According to r²SCAN, Zn-doped 3C-SiC (F-43m) with 3.12% of the Si sites substituted (1.5×10²¹ cm⁻³) (periodic array of neutral dopants, at the undoped r2SCAN lattice, site symmetry -43m) (remark: not checked against measurements) has an average distance from Zn to its nearest neighbors of 2.039 Å, a displacement Δr of Zn relative to the host lattice site of 0.00 Å, a mag. moment/dopant of 2 Bohr magnetons and a mean nearest-neighbour distance at the substitution site in the pristine host of 1.887 Å.